Compound & Case & Theory & Remark & Result \\
\hline
3C-SiC (space group F-43m) doped with 3.0×10²¹ cm⁻³ Ga occupying 6.25% of the C sites & periodic arrangement of neutral dopant atoms, cell size and shape as in the undoped r2SCAN bulk & r2SCAN & not checked against measurements & mean linear lattice strain if the cell were freed 1.694 %; linear lattice strain per dopant density 5.60 Å³; calculated change in the band gap from the dopants' lattice strain alone 0.033 eV \\
GaAs (F-43m) with Te on 6.25% of the As sites (1.4×10²¹ cm⁻³) & periodic array of neutral dopants, at the undoped r2SCAN lattice & r2SCAN & rough, as the carriers share unlike valleys & mean linear lattice strain if the cell were freed 0.873 %; linear lattice strain per dopant density 6.36 Å³ \\
rhombohedral InGaZnO$_4$ (R3m) with Nb substituting for 25% of the Ga (3.1×10²¹ dopants per cm³) & crystal with Ga and Zn in separate layers, periodic array of neutral dopants, at the undoped r2SCAN lattice, site symmetry m & r2SCAN & not checked against measurements; another form is close in energy, and other methods may prefer it & mean linear lattice strain if the cell were freed 1.144 %; lattice strain along c if the cell were freed 0.945 %; lattice strain perpendicular to c if the cell were freed 1.244 %; linear lattice strain per dopant density 3.73 Å³; calculated change in the band gap from the dopants' lattice strain alone -0.127 eV \\
SiGe (F-43m) with Sn on 1.56% of the Ge sites (3.7×10²⁰ cm⁻³) & ordered alloy, periodic array of neutral dopants, at the undoped r2SCAN lattice & r2SCAN & not checked against measurements & mean linear lattice strain if the cell were freed 0.130 %; linear lattice strain per dopant density 3.54 Å³; calculated change in the band gap from the dopants' lattice strain alone 0.006 eV \\